Simulation summary

r2SCAN predicts that AgCs3S (P63/mmc) has a formation energy of -0.58 eV per atom. PBE gives Mo2P3F3 (Cmmm) a formation energy of -0.84 eV per atom.